Calculated properties

## YNi2Si2 (I4/mmm)
DFT-PBEsol results
near-Fermi-level density of states (DOS, window half-width ≈ 0.2 eV): 0.607 states/eV per atom

## FeMnNi6 (P4/mmm)
DFT (LDA) results
near-Fermi-level density of states (DOS, window half-width ≈ 0.2 eV): 0.791 states/eV per atom
degree of spin polarisation around EF: -35.80 %
maximum local spin moment: 3.141 μ_B

## C2Ge2Si3Sn (P3m1)
SCAN results
near-Fermi-level density of states (DOS, window half-width ≈ 0.2 eV): 0.069 states/eV per atom

## C54 Si2Ti (Fddd)
DFT-PBE results
near-Fermi-level density of states (DOS, window half-width ≈ 0.2 eV): 0.377 states/eV per atom

## Fe3Mn3Ni4 (P4/mmm)
DFT-PBEsol results
remark: doubtful
near-Fermi-level density of states (DOS, window half-width ≈ 0.2 eV): 1.170 states/eV per atom
degree of spin polarisation around EF: 31.78 %
maximum local spin moment: 2.468 μ_B

## HfSe2Te2V, ultrathin sheet
DFT-PBEsol results
near-Fermi-level density of states (DOS, window half-width ≈ 0.2 eV): 0.500 states/eV per atom
degree of spin polarisation around EF: 62.44 %
maximum local spin moment: 1.374 μ_B

## fluorite-type CoSi2 (Fm-3m), +2% uniaxial strain along [111]
DFT (LDA) results
near-Fermi-level density of states (DOS, window half-width ≈ 0.2 eV): 0.339 states/eV per atom
Fermi-surface average of vF: 7.476 10⁵ m/s
E_strain: 3.453 meV per atom
uniaxial stress (tension positive): 4.621 GPa

## NiSi4Ti3 (Pm), +2.25% biaxial strain in the (001) plane
DFT-PBEsol results
near-Fermi-level density of states (DOS, window half-width ≈ 0.2 eV): 0.499 states/eV per atom
E_strain: 5.506 meV per atom
direction-averaged in-plane stress σip (positive for tension): 2.887 GPa

## N5Sb3 (Imm2)
DFT (LDA) results
remark: doubtful: it relaxed to a cell whose proportions differ from the given one's by over 8%
near-Fermi-level density of states (DOS, window half-width ≈ 0.2 eV): 0.165 states/eV per atom

## CdS2Sn (P4/mmm)
DFT-PBEsol results
near-Fermi-level density of states (DOS, window half-width ≈ 0.2 eV): 0.190 states/eV per atom

## MoN3TiV (P3m1), at 2 GPa
LAK results
near-Fermi-level density of states (DOS, window half-width ≈ 0.2 eV): 0.467 states/eV per atom

## AsCuHg (P4/nmm)
vdW-DF-C09 results
near-Fermi-level density of states (DOS, window half-width ≈ 0.2 eV): 0.335 states/eV per atom

## Fe2P-type GePt2, +2.25% uniaxial strain along [1-100]
DFT (LDA) results
near-Fermi-level density of states (DOS, window half-width ≈ 0.2 eV): 0.223 states/eV per atom

## AuInS (Cmme)
DFT-PBE results
near-Fermi-level density of states (DOS, window half-width ≈ 0.2 eV): 0.164 states/eV per atom

## SSe3Ti2 (P3m1)
r²SCAN+rVV10 results
near-Fermi-level density of states (DOS, window half-width ≈ 0.2 eV): 0.221 states/eV per atom

## RuSi2 (Fm-3m)
DFT-PBE results
near-Fermi-level density of states (DOS, window half-width ≈ 0.2 eV): 0.768 states/eV per atom
Fermi-surface average of vF: 5.488 10⁵ m/s

## NNb2OP (P2/m), on the lattice of V2NPO
DFT-PBE results
near-Fermi-level density of states (DOS, window half-width ≈ 0.2 eV): 0.457 states/eV per atom

## HfTiNb2C2N2 (P3m1), +2% uniaxial strain along [11-20], other dimensions held
AM05 results
near-Fermi-level density of states (DOS, window half-width ≈ 0.2 eV): 0.221 states/eV per atom
E_strain: 7.089 meV per atom
uniaxial stress (tension positive): 10.42 GPa

## C2NbTa (C2/m), +1.6% uniaxial strain along [001], other dimensions held
DFT-PBEsol results
near-Fermi-level density of states (DOS, window half-width ≈ 0.2 eV): 0.350 states/eV per atom
E_strain: 4.639 meV per atom
uniaxial stress (tension positive): 9.182 GPa

## AlLi2Rh (F-43m), +3.6% uniaxial strain along [110]
SCAN results
near-Fermi-level density of states (DOS, window half-width ≈ 0.2 eV): 0.318 states/eV per atom
Fermi-surface average of vF: 7.942 10⁵ m/s

## AsGaInN (Pmm2), -3% biaxial strain in the (100) plane
DFT (LDA) results
near-Fermi-level density of states (DOS, window half-width ≈ 0.2 eV): 0.165 states/eV per atom
Fermi-surface average of vF: 3.584 10⁵ m/s

## Zr2VRu3Si3 (Amm2), -1% biaxial strain in the (001) plane
BLYP results
near-Fermi-level density of states (DOS, window half-width ≈ 0.2 eV): 0.613 states/eV per atom
degree of spin polarisation around EF: 12.19 %
maximum local spin moment: 0.813 μ_B

## Ni4Si3Ge (Pm), -2.25% biaxial strain in the (001) plane
DFT-PBE results
near-Fermi-level density of states (DOS, window half-width ≈ 0.2 eV): 0.323 states/eV per atom
E_strain: 10.24 meV per atom
direction-averaged in-plane stress σip (positive for tension): -5.942 GPa

## InSe4Ta (P-6m2)
optB88-vdW results
near-Fermi-level density of states (DOS, window half-width ≈ 0.2 eV): 0.812 states/eV per atom